Cr4ZrSe8 [P-3m1], +2.25% biaxial strain in the (0001) plane
functional: DFT (PBEsol)
volume: 20.0 Å³ per atom